Calculated properties

- (0 0 1)-oriented Ni₂Cu surface (space group C2/c), 8.1 Å film: PBEsol work function Φ 5.2 eV
- (112̄0)-oriented NbRuGe surface (space group P6̄m2), 8.5 Å film: HSE12 work function Φ 4.4 eV
- (101̄0)-oriented Nb₂PtAl₃ surface (space group P6₃/mmc), 13.5 Å film: r2SCAN+SOC work function Φ 4.0 eV
- Sc4SnBiN2 (space group P-6m2), (11-20) surface, 5.0 Å film: r2SCAN work function Φ 3.4 eV
- Sb₂CrS₆ (space group C2/m), two-dimensional crystal, 2 layers: BEEF-vdW work function Φ 5.8 eV
- (101̄0)-oriented BaPd₂Au surface (space group R3̄m), 4.0 Å film: MS-B86bl work function Φ 3.1 eV
- (101̄0)-oriented MgZr₆Bi₂ surface (space group P6̄2m), 6.7 Å film: HSE06 work function Φ 3.3 eV
- KOsOBr₄, Sr substitutional on K (Sr_K) in a sheet, 1 in 4: r2SCAN work function Φ 6.5 eV
- LaRhNiAl2 (space group P4/nmm), (100) surface, 6.4 Å film: PBEsol work function Φ 3.8 eV
- (0 0 1)-oriented dihafnium nitride surface (space group Pnnm), 9.6 Å film: BEEF-vdW work function Φ 3.5 eV
- (101̄0)-oriented Y₆MoSb₂ surface (space group P6̄2m), 14.0 Å film: BEEF-vdW work function Φ 3.1 eV
- (0 1 0)-oriented TiMo₃ surface (space group Cmmm), 11.2 Å film: r2SCAN+SOC work function Φ 4.5 eV
- Au (space group R-3m), (0001) surface, 4.8 Å film: rev-vdW-DF2 (remark: doubtful) work function Φ 5.9 eV; vs measured: Au (Fm-3m): work function = 5.1 eV (photoelectric)
- (0 1 0)-oriented Ni₅As₂ surface (space group Ibam), 11.2 Å film: PBEsol work function Φ 4.7 eV
- PtPd₃Se₈ (space group C2/m), two-dimensional crystal, 2 layers: r2SCAN work function Φ 5.1 eV
- (1 0 1)-oriented Y₂CoAl₄Ge₂ surface (space group I4/mmm), 8.0 Å film: r2SCAN work function Φ 3.9 eV
- (1 1 0)-oriented RhPt surface (space group I4₁/amd), 6.8 Å film: r2SCAN work function Φ 4.7 eV
- (0 1 0)-oriented Ba₂Cu₂BiS₅ surface (space group C2/m), 8.1 Å film: HSE06 work function Φ 4.8 eV
- (1 1 0)-oriented Hf₂Nb₃TiC₆ surface (space group C2/m), 9.0 Å film: N12 work function Φ 3.1 eV
- (1 1 0)-oriented Zr₂PdAl surface (space group P4/mmm), 8.5 Å film: LDA work function Φ 3.6 eV
- Ba2Pt6AlP (space group R-3m), (11-20) surface, 6.5 Å film: WC work function Φ 4.2 eV
- (0 1 0)-oriented La₃PtCu surface (space group C2/m), 8.1 Å film: r2SCAN work function Φ 2.9 eV
- Ag2Zn2Sn (space group P4/mbm), (100) surface, 3.9 Å film: HSE06 work function Φ 3.9 eV
- MoCoNi₂, (001)-oriented film, about 8 Å thick ({0001} on the underlying hexagonal axes), with Ag for the outermost Co: PBEsol work function Φ 4.9 eV